When rhombohedral ZnMgKBO3Cl2 (#146) is calculated with GGA-PBEsol, the static k value is 5.0.

We ran optB88-vdW on hexagonal CuYP (#189) (constrained to the YRuP lattice) and found that its electronic density of states near the Fermi level (within about 0.2 eV) is 0.839 states/eV per atom.

We ran PET-MAD-S 1.6 (machine-learned potential) on orthorhombic Sn3Se4 (#55) (constrained to the Pb3Se4 lattice) and found that its lowest zone-center optical phonon frequency (negative if imaginary) is 19.06 1/cm.

When CsHF (C2/m) (-0.75% uniaxial strain along [100]) is calculated with r²SCAN (remark: without LO-TO splitting), the highest-frequency Γ mode without LO–TO splitting is 4235 1/cm.

We ran HSE on tetragonal Bi2YO4Br (#123) and found that its calculated VBM–CBM gap is 2.30 eV.

When triclinic Ta2Mg3CaN6 (#1) (constrained to the CaMg3As2N6 lattice) is calculated with HSE, the calculated VBM–CBM gap is 4.13 eV.

We ran r²SCAN on tetragonal CuY2O2 (#139) (constrained to the Y2AuO2 lattice) (remark: without LO-TO splitting) and found that its highest-frequency Γ mode without LO–TO splitting is 537 1/cm.

We ran HSE on tetragonal Sc2CdS4 (#111) (remark: without LO-TO splitting) and found that its highest-frequency Γ mode without LO–TO splitting is 347 1/cm.

We ran GGA-PBEsol on trigonal Ir2CaO6 (#162) and found that its magnetic moment per atom is 0.22 μB/atom.

We ran r²SCAN on monoclinic Mg2SnRb2Te4 (#12) and found that its direction-averaged hole mass mh (harmonic mean) is 0.668 m_e.

When orthorhombic Mg2BaO3 (#71) (pressure: 4 GPa) is calculated with HSE, the calculated direct band gap is 5.069 eV.

When monoclinic PbSn4GeS2Te4 (#8) is calculated with PET-OMat-S (machine-learned potential), the average volume per atom is 30.5 Å³/atom.

We ran GGA-PBEsol on orthorhombic AlIn3SbAs3 (#38) and found that its θD^el is 243.5 K.

We ran rVV10 on triclinic PbCaCl2I2 (#2) and found that its average volume per atom is 35.8 Å³/atom.

When RhGeO4 (Cmmm) is calculated with MACE-MPA-0 (machine-learned potential), the average volume per atom is 10.4 Å³/atom.

We ran GW (G0W0@r2SCAN) on hexagonal CaKCO3F (#187) and found that its calculated direct band gap is 7.203 eV.